Ge2SeS (P21/m); r²SCAN+rVV10; K0: 28 GPa
MgTiTeO₆ (P312, No. 149); r²SCAN+U; K0: 210 GPa
ordered HgGeAs₀.₅P₁.₅ (C2, No. 5); DFT-r2SCAN; K0: 71 GPa
ZnBe₄Te₅ (R3m, No. 160); r²SCAN+rVV10; K0: 59 GPa
GdAl(BO₃)₂ (Ibam, No. 72); DFT-r2SCAN; K0: 128 GPa
Ba₃MgTe₂S₃ (P6₃/m, No. 176); r²SCAN+rVV10; K0: 29 GPa
Pd3As2Se (P63/mmc); DFT-r2SCAN; K0: 128 GPa
Ni2Cu3 (C2/m); DFT-r2SCAN; K0: 184 GPa
NbSiO₄ (I4₁/amd, No. 141); DFT-r2SCAN; K0: 218 GPa
Ca₄SbBr₅ (C2/m, No. 12); r²SCAN+rVV10; K0: 23 GPa
Rb₁₂BaSn₅I₁₂ (P3m1, No. 156); DFT-r2SCAN; K0: 13 GPa
CrAlP (I4mm, No. 107); r²SCAN+rVV10; K0: 172 GPa
Ti2NbCN2 (R-3m); DFT-r2SCAN; K0: 299 GPa
MoCoGa (F-43m, No. 216); DFT-r2SCAN; K0: 202 GPa
Cs₂Cu₅NiSe₆ (P-4m2, No. 115); DFT-r2SCAN; K0: 58 GPa
Li₃Ca₄NbSi₄ (P-43m, No. 215); DFT-r2SCAN; K0: 46 GPa
LiB₃O₅ (lithium triborate) (P2₁, No. 4); DFT-r2SCAN; K0: 172 GPa
RbTlCdSe3 (C2/c); r²SCAN+rVV10; K0: 27 GPa
ScZr₂N₃ (P-3m1, No. 164); DFT-r2SCAN; K0: 246 GPa
Sr2NiRh3O8 (R-3m); DFT-r2SCAN; K0: 126 GPa
CuNb₂O₆ (copper niobate) (I222, No. 23); r²SCAN+U; K0: 170 GPa
La₂SiO₅ (lanthanum oxyorthosilicate) (P2₁/c, No. 14); DFT-r2SCAN; K0: 101 GPa
VMn (Pm-3m, No. 221); DFT-r2SCAN; K0: 89 GPa
Hf₆BC₅ (C2/m, No. 12); DFT-r2SCAN; K0: 231 GPa